Calculated properties

formula, symmetry, method, result
Sr7Mg16PtP16, Cm, DFT (PBEsol), bulk modulus 55 GPa
Sc2S5O13, "P-1, No. 2", r²SCAN+rVV10, net magnetic moment μ 0.00 μB per atom